DFT (PBEsol) gives Ag$_{4}$OI$_{2}$ (I4/mmm) an E$_{f}$ of -0.15 eV atom⁻¹.
DFT (r2SCAN) gives KGaSiO$_{4}$ (P6$_{3}$) an E$_{f}$ of -2.58 eV atom⁻¹.
DFT (PBEsol) predicts that GeTiO$_{4}$ (Cmmm) (remark: without LO-TO splitting) has a highest Γ-point phonon frequency of 808 cm-1.
CHGNet 0.3.0 (machine-learned potential) predicts that Li$_{2}$TaSbO$_{6}$ (R$\bar{3}$) (remark: without LO-TO splitting) has a highest Γ-point phonon frequency of 840 cm-1.
rev-vdW-DF2 predicts that GePbCSn (Pmm2) (at 4.5 GPa) has an average volume per atom of 23.1 Å³/atom.
DFT (r2SCAN) predicts that ordered ZnSn$_{0.5}$Ge$_{0.5}$O$_{3}$ (C2/m) (-1% axial strain in the [001] direction) (remark: doubtful) has a harmonic average of the effective mass of holes over crystal directions of 1.449 m_e.
DFT (PBEsol) gives Ti6InAlC2 (P4/mmm) a lattice constant a of 4.170 Å, a length of lattice vector c of 8.332 Å, a volumetric mass density of 5.193 g/cc and a mean nearest-neighbour distance of 2.250 Å.
WC predicts that MnZn (Pm$\bar{3}$m) has a density of electronic states g(E) within roughly 0.2 eV on either side of the Fermi level of 0.505 states/eV per atom, an average Fermi velocity of 3.089 10⁵ m/s, a spin polarization near the Fermi level of -55.26 % and a highest spin moment of any atom of 2.769 μB. As measured, Mn0.50Zn0.50 (alloy, β1, CsCl type, Pm-3m) has an ordered moment of 3.4 μB (for Mn, canted, total Mn moment, neutron diffraction).
DFT (LDA) predicts that MgSnGe$_{2}$N$_{4}$ (Cm) (at 10 GPa) (remark: doubtful) has a harmonic average of the effective mass of holes over crystal directions of 0.730 m_e.
DFT (r2SCAN) gives Nb2C (P-3m1) (-1% biaxial strain in the (0001) plane) a lowest optical phonon frequency at Γ (imaginary shown as negative) of 157.5 cm-1.
GLLB-SC predicts that PbCdGeS$_{4}$ (I$\bar{4}$) has an effective mass of electrons of 1.08 m_e.
DFT (PBE) predicts that ordered Al$_{0.5}$Ga$_{0.5}$N (R$\bar{3}$m) (remark: doubtful) has a harmonic average of the effective mass of holes over crystal directions of 0.907 m_e.
EAM (force field) gives Fe$_{2}$Co$_{3}$Ag$_{3}$ (P4mm) (+2.4% axial strain in the [100] direction) an average volume per atom of 13.8 Å³/atom.
MACE-MPA-0 (machine-learned potential) predicts that Ba$_{3}$TaSn$_{2}$O$_{9}$ (P4/mmm) has a lowest optical phonon frequency at Γ (imaginary shown as negative) of -38.22 cm-1.
GW (G₀W₀@PBE) gives monoclinic HfO$_{2}$ a calculated E$_{gap}$ of 5.65 eV. Experimentally, it has a band gap of 5.8 eV (monoclinic).
PET-OMat-S (machine-learned potential) gives 3R-MoSSe (R3m) (remark: doubtful: it includes the strain energy of another functional's geometry) an E$_{f}$ of -0.75 eV atom⁻¹.